Q: What does r²SCAN+rVV10 give for a Co atom (in C2CoNO3; bonded to 2 C and N, and to 2 Ir of the surface) of reacted Co(CO)3(NO) (split into C2CoNO3 (on Ir) and CO (on Ir)) on clean Ir(111) (coverage 0.98 × 10¹⁴ cm⁻²) (remark: other products may be lower)?
A: The shortest Co–C bond length is 1.75 angstrom, the longest Co–C bond is 1.91 angstrom, the internuclear distance of the cobalt-nitrogen bond is 1.75 angstrom, the distance from Co to the nearest surface Ir atom is 2.46 angstrom, the longest Co–Ir bond length to the surface is 2.56 angstrom and the vertical distance above the highest heavy atom of the adsorbate-free surface is 2.0 angstrom.